formula  symmetry  functional  result
ZrAuAl2  P4/mmm  PET-OMAD-S (machine-learned potential)  polycrystalline shear modulus in the Voigt-Reuss-Hill approximation 60.53 GPa; isotropic Young's modulus in the Voigt–Reuss–Hill (VRH) scheme 155.2 GPa; C11 182.8 GPa; C12 97.51 GPa; C13 84.69 GPa; C33 171.9 GPa
ordered Mg0.25Cd0.25Zn0.5Se  I-42m  PET-MAD-S 1.6+D3(BJ) (machine-learned potential)  polycrystalline shear modulus in the Voigt-Reuss-Hill approximation 21.74 GPa; isotropic Young's modulus in the Voigt–Reuss–Hill (VRH) scheme 57.75 GPa; C11 72.70 GPa; C12 46.37 GPa; C13 47.75 GPa; C33 76.02 GPa
HfPtPdCu  I-4m2  PET-MAD-S 1.6 (machine-learned potential)  polycrystalline shear modulus in the Voigt-Reuss-Hill approximation 66.81 GPa; isotropic Young's modulus in the Voigt–Reuss–Hill (VRH) scheme 177.9 GPa; C11 221.1 GPa; C12 162.8 GPa; C13 133.4 GPa; C33 286.7 GPa
YScPdCu  Amm2  PET-OMat-S (machine-learned potential)  polycrystalline shear modulus in the Voigt-Reuss-Hill approximation 24.19 GPa; isotropic Young's modulus in the Voigt–Reuss–Hill (VRH) scheme 65.92 GPa; Poisson's ratio νH in the Hill approximation 0.363; polycrystalline longitudinal elastic wave velocity vl 4.250 km/s; transverse elastic wave velocity in the polycrystal 1.973 km/s; Debye temperature (elastic) 242.5 K